Computed values

At the PET-MAD-S 1.6 (machine-learned potential) level, CsLiHgF6 (#149) shows a V/N of 19 Å3/atom.
At the r²SCAN level, Mg4ZnSn3 (P4/mmm) shows a V/N of 22 Å3/atom.
According to GGA-PBEsol, NiAuBi3 (#11) has a V/N of 24 Å3/atom.
At the GGA-PBEsol level, Mn6Ge2P (#189) (remark: doubtful: it relaxed to a cell whose proportions differ from the given one's by over 8%) shows a V/N of 12 Å3/atom.